The (101̄0) surface plane of w-BN (P6₃mc) (6.6 Å film) was studied in HSE06@PBE, where its ionization energy equals 6.57 eV.

The (010) surface plane of ZnGeN₂ (P2₁/c) (15.9 Å film) was studied in DFT-LDA, where its ionization energy equals 6.18 eV.